DFT (r2SCAN) run on Th2Fe17 (space group R-3m) finished: optical absorption per unit volume of a small spherical particle in water between 400 and 700 nm = 13 μm²/μm³, optical absorption per unit volume of a small spherical particle in water between 700 and 1350 nm = 4.9 μm²/μm³
r²SCAN+rVV10 run on Al2PuBr8 (space group C2/c) finished: energy above the hull (EAH) = 51 meV per atom, cohesive energy = 3.50 eV per atom, mass per unit volume = 4.24 g/cc, SOC-corrected formation energy = -1.372 eV per atom
DFT (r2SCAN) run on MgCrIr4Ga2 (space group P4/mmm, no. 123) finished: worst-axis resistivity scaling figure of merit ρ0 × λ = 122 ×10⁻¹⁶ Ω m²
r²SCAN shifted to the HSE06 gap + SOC run on KLuPo2 (space group R-3m, no. 166) finished: refractive index at 589 nm (E ⊥ c) = 4.21, nc(589 nm) = 3.31